{"formula": "GaAs", "sg": "No. 205", "case": "at the lattice parameters of InAs", "xc": "DFT (PBEsol)", "remark": "doubtful", "Poisson's ratio (Hill average)": 0.035, "observed": "unstrained GaAs (sphalerite, F-43m): Poisson's ratio = 0.29"}
{"formula": "t-NbLaO4", "case": "(001) plane strained biaxially by +1.5%", "xc": "DFT (PBE)", "lattice constant a [Å]": 5.514, "lattice constant c [Å]": 11.59, "density [g/cm³]": 5.578, "mean distance to the nearest neighbour [Å]": 1.986, "shortest distance from Nb to its first shell of neighbours [Å]": 1.879, "longest distance from Nb to its first shell of neighbours [Å]": 1.879, "observed": "unstrained NbLaO4 (monoclinic, C2/c): density = 5.906 g/cm³ (powder, X-ray density, XRD unit cell)"}
{"formula": "Ge2SeTe", "case": "sheet, +0.5% biaxial strain in its plane", "xc": "DFT (r2SCAN)", "calculated smallest direct gap [eV]": 0.857}
{"formula": "KNaFeF4", "sg": "I4mm", "case": "at 12 GPa", "xc": "DFT (PBEsol)", "lattice constant a [Å]": 3.884, "lattice constant c [Å]": 11.54, "density [g/cm³]": 3.698, "mean distance to the nearest neighbour [Å]": 2.030, "shortest distance from Na to its first shell of neighbours [Å]": 2.157, "longest distance from Na to its first shell of neighbours [Å]": 2.763}
{"formula": "BaSrZr2O6", "sg": "P4/mmm", "case": "-4.5% biaxial strain in the (001) plane", "xc": "r2SCAN+rVV10", "remark": "doubtful", "hole mass (harmonic mean over directions) [m_e]": 1.202}
{"formula": "TaBiCl8", "sg": "No. 3", "xc": "PBE+D3(BJ)", "density [g/cm³]": 3.822, "mean distance to the nearest neighbour [Å]": 2.396, "lattice constant a [Å]": 6.241, "lattice constant b [Å]": 7.630, "lattice constant c [Å]": 6.506, "β of the conventional cell [°]": 109.2}
{"formula": "Sr2BaO3", "sg": "No. 164", "case": "under uniaxial strain of -3% in the [0001] direction, other dimensions fixed", "xc": "rigid-ion Morse (force field)", "lowest optical phonon at the zone centre (negative if imaginary) [cm⁻¹]": 95.88}
{"formula": "ordered Sc0.8Ga0.2N", "sg": "No. 139", "xc": "PET-OMAD-S (machine-learned potential)", "shear modulus (Hill average) [GPa]": 154.2, "Young's modulus (Hill average) [GPa]": 366.0, "elastic constant C11 [GPa]": 404.1, "elastic constant C12 [GPa]": 60.67, "elastic constant C13 [GPa]": 111.4, "elastic constant C33 [GPa]": 376.3}
{"formula": "ZrSi3O8", "sg": "No. 12", "xc": "DFT (r2SCAN)", "calculated smallest direct gap [eV]": 3.656}
{"formula": "CoScBC", "sg": "No. 99", "xc": "MACE-MPA-0 (machine-learned potential)", "remark": "without LO-TO splitting", "highest zone-center phonon frequency [cm-1]": 1124}
{"formula": "Al3GaIn2P6", "sg": "No. 115", "case": "(110) plane strained biaxially by -3%", "xc": "DFT (PBEsol)", "hole mass (harmonic mean over directions) [m_e]": 0.259, "energy relative to the unstrained cell [meV/atom]": 14.91, "mean in-plane stress, positive in tension [GPa]": -3.749}
{"formula": "AlTa", "sg": "No. 65", "xc": "DFT (r2SCAN)", "formation energy [eV/atom]": -0.3, "observed": "AlTa (phase not stated): formation enthalpy = -19.2 kcal/mol (298 K)"}